Computed values

Task: estimate the GGA-PBEsol result for Ga4ZnP4S (R3m).
Answer: directionally averaged hole effective mass (harmonic mean) 0.252 m₀, shear modulus (VRH average) 49.01 GPa, VRH Young's modulus 122.9 GPa, elastic stiffness constant C11 158.3 GPa and elastic stiffness constant C12 50.34 GPa

Q: What does GGA-PBEsol give for SnNa2MgS4 (I-4) (remark: doubtful: it relaxed to a cell whose proportions differ from the given one's by over 8%)?
A: The directionally averaged hole effective mass (harmonic mean) is 0.723 m₀, the shear modulus (VRH average) is 7.55 GPa, the VRH Young's modulus is 20.59 GPa, the elastic stiffness constant C11 is 61.52 GPa, the elastic stiffness constant C12 is 25.43 GPa and the elastic stiffness constant C13 is 26.28 GPa.

Task: estimate the DFT-LDA result for yttrium niobate (YNbO4) (Cmmm).
Answer: directionally averaged hole effective mass (harmonic mean) 2.034 m₀

Task: estimate the GGA-PBEsol result for CsLiO (P4/nmm) (remark: doubtful).
Answer: directionally averaged hole effective mass (harmonic mean) 1.936 m₀

Q: What does r²SCAN give for HfTi2SiO8 (Imm2)?
A: The directionally averaged hole effective mass (harmonic mean) is 1.814 m₀.

Task: estimate the r²SCAN result for CsCuSe (Cmcm).
Answer: directionally averaged hole effective mass (harmonic mean) 1.335 m₀

Q: What does r²SCAN give for BaSr3Te4 (Cmmm)?
A: The directionally averaged hole effective mass (harmonic mean) is 0.395 m₀.

Task: estimate the GGA-PBEsol result for VTl3SeS3 (R3m).
Answer: directionally averaged hole effective mass (harmonic mean) 0.793 m₀, shear modulus (VRH average) 9.10 GPa, VRH Young's modulus 24.63 GPa, maximum zone-centre vibrational frequency of the computational cell 471.4 1/cm, mixing enthalpy with respect to I-43m Tl3VS4 and I-43m Tl3VSe4 -1.307 meV atom⁻¹ and VRH Poisson's ratio 0.353

Q: What does optB86b-vdW give for thallium(I) nitrate (TlNO3) (R3m) (remark: doubtful: it relaxed to a cell whose proportions differ from the given one's by over 8%)?
A: The directionally averaged hole effective mass (harmonic mean) is 3.527 m₀.

Task: estimate the r²SCAN+D3(BJ) result for Ag4OSe (P4mm) (remark: doubtful: it relaxed to a cell whose proportions differ from the given one's by over 8%).
Answer: directionally averaged hole effective mass (harmonic mean) 0.448 m₀

Task: estimate the r²SCAN result for CdCsAs (P4/nmm).
Answer: directionally averaged hole effective mass (harmonic mean) 0.457 m₀

Task: estimate the WC result for NaRb5O2Te (P4/mmm).
Answer: directionally averaged hole effective mass (harmonic mean) 2.474 m₀

Q: What does GGA-PBEsol give for Cd3Mg2S4Te (R3m)?
A: The directionally averaged hole effective mass (harmonic mean) is 0.399 m₀.

Task: estimate the r²SCAN result for Ag2Al2SSe3 (C2) (remark: doubtful).
Answer: directionally averaged hole effective mass (harmonic mean) 0.592 m₀

Task: estimate the r²SCAN+rVV10 result for Na3Ag3Sb2 (R-3m).
Answer: directionally averaged hole effective mass (harmonic mean) 0.316 m₀

Task: estimate the GGA-PBEsol result for ordered Mg0.5Hg0.5Te (P3m1) (remark: doubtful: the gap is so narrow that the bands may be inverted).
Answer: directionally averaged hole effective mass (harmonic mean) 0.072 m₀

Q: What does TASK give for Ga2STe2 (Cc)?
A: The directionally averaged hole effective mass (harmonic mean) is 0.522 m₀.

Q: What does r²SCAN+D4 give for Ag4Rb2KCsTe4 (I4mm) (remark: doubtful)?
A: The directionally averaged hole effective mass (harmonic mean) is 0.468 m₀.

Q: What does WC give for MgLi2Cl4 (Cmmm)?
A: The directionally averaged hole effective mass (harmonic mean) is 1.394 m₀, the shear modulus (VRH average) is 17.59 GPa, the VRH Young's modulus is 42.61 GPa, the maximum zone-centre vibrational frequency of the computational cell is 404.0 1/cm, the VRH Poisson's ratio is 0.211 and the longitudinal wave velocity of the polycrystalline aggregate is 4.672 km/s.

Task: estimate the r²SCAN result for Al3B3P4As2 (P3m1).
Answer: directionally averaged hole effective mass (harmonic mean) 0.359 m₀, shear modulus (VRH average) 71.42 GPa, VRH Young's modulus 174.7 GPa, elastic stiffness constant C11 195.4 GPa and elastic stiffness constant C12 48.39 GPa

Task: estimate the mBEEF result for CdSrCs2Br6 (Fm-3m) (remark: doubtful).
Answer: directionally averaged hole effective mass (harmonic mean) 1.688 m₀

Q: What does GGA-PBEsol give for TlKH2Br4 (I422)?
A: The directionally averaged hole effective mass (harmonic mean) is 0.612 m₀, the shear modulus (VRH average) is 7.27 GPa, the VRH Young's modulus is 18.88 GPa, the elastic stiffness constant C11 is 28.76 GPa and the elastic stiffness constant C12 is 16.04 GPa.

Task: estimate the r²SCAN result for Au2Cs3Cl (Immm).
Answer: directionally averaged hole effective mass (harmonic mean) 0.948 m₀

Q: What does PBEsol+D3 give for In2Mg2S3Te2 (P-3m1)?
A: The directionally averaged hole effective mass (harmonic mean) is 0.258 m₀.

Q: What does GGA-PBEsol give for Be3Hg2MgS6 (Cm)?
A: The directionally averaged hole effective mass (harmonic mean) is 0.645 m₀, the shear modulus (VRH average) is 31.70 GPa, the VRH Young's modulus is 83.24 GPa, the maximum zone-centre vibrational frequency of the computational cell is 599.3 1/cm, the VRH Poisson's ratio is 0.313 and the longitudinal wave velocity of the polycrystalline aggregate is 4.923 km/s.

Q: What does GGA-PBEsol give for WMoInKO8 (P3m1) (remark: doubtful)?
A: The directionally averaged hole effective mass (harmonic mean) is 2.836 m₀.

Q: What does DFT-LDA give for TlLiCd3O4 (Cm)?
A: The directionally averaged hole effective mass (harmonic mean) is 0.936 m₀.

Task: estimate the mBJ result for TiNa2O3 (Imm2) (remark: doubtful).
Answer: directionally averaged hole effective mass (harmonic mean) 3.056 m₀

Q: What does GGA-PBEsol give for Mg2Rb2AsSb (P4mm)?
A: The directionally averaged hole effective mass (harmonic mean) is 0.511 m₀, the shear modulus (VRH average) is 15.59 GPa, the VRH Young's modulus is 38.39 GPa, the elastic stiffness constant C11 is 57.49 GPa and the elastic stiffness constant C12 is 8.01 GPa.

Task: estimate the TASK result for Li2KSb (R-3m).
Answer: directionally averaged hole effective mass (harmonic mean) 0.425 m₀

Task: estimate the r²SCAN result for LiTaOsGe (F-43m).
Answer: directionally averaged hole effective mass (harmonic mean) 0.473 m₀

Task: estimate the r²SCAN-L result for Cd2Hg2CaS5 (Imm2).
Answer: directionally averaged hole effective mass (harmonic mean) 1.004 m₀